Within RPBE, TbCuSb2 (#129) (remark: +1.91 eV on another face) is found to have a hydrogen adsorption energy minus chlorine adsorption energy calculated with the RPBE functional of 1.35 eV.
PrNi2Sb2 (#129) was studied in RPBE (remark: +1.38 eV on another face), where its hydrogen adsorption energy minus chlorine adsorption energy calculated with the RPBE functional equals 1.10 eV.
FeB-type ThSi was studied in RPBE (remark: +1.64 eV on another face), where its hydrogen adsorption energy minus chlorine adsorption energy calculated with the RPBE functional equals 1.99 eV.